crystal, symmetry, case, theory, result
tetragonal B1 Ca1 Ru2 Sn2, P4/mmm, -, HSE06, D(E) averaged from about 0.4 eV below to about 0.4 eV above EF 0.223 states/eV per atom
Ti4WAl2C3, R3m, "neutral Ti vacancy (site 1 of 4), 40-atom cell, from the pure elements", PET-MAD-S 1.6 (machine-learned potential), formation energy 6.12 eV